Computed values

Formula; Space group; Method; Result
Co₅Pt; No. 65; r2SCAN+rVV10; "density of electronic states g(E) within roughly 0.2 eV on either side of the Fermi level 0.710 states/eV per atom; spin polarisation in the vicinity of the Fermi level -65.70 %; largest atomic spin magnetic moment 2.052 μB"
SbSO; No. 139; r2SCAN; density of electronic states g(E) within roughly 0.2 eV on either side of the Fermi level 0.060 states/eV per atom
YSc₃C₂Te₂; No. 156; HISS; density of electronic states g(E) within roughly 0.2 eV on either side of the Fermi level 0.138 states/eV per atom
Fe₃In; No. 221; HSE06; "density of electronic states g(E) within roughly 0.2 eV on either side of the Fermi level 0.636 states/eV per atom; spin polarisation in the vicinity of the Fermi level -61.68 %; largest atomic spin magnetic moment 3.087 μB"